DFT results

According to revTPSS, an ultrathin sheet of Janus SnSSe [P3m1, no. 156] (2 layers) has a hole mass (harmonic mean over directions) of 0.412 m_e.
At the r2SCAN meta-GGA level, the (112̄0) surface plane of TiAs [P6₃/mmc, no. 194] (3.6 Å film) (remark: doubtful: it includes the strain energy of another functional's geometry) shows a surface energy of 0.99 J/m2.
At the r2SCAN meta-GGA level, Au substituting for Pt (12-fold site) in Pt5HgP [P4/mmm] (1 in 20) shows a substitution energy of 0.07 eV.
According to r2SCAN meta-GGA, Y3Ti5CdSi6 [P31m] has a net moment of 0.36 μB/atom.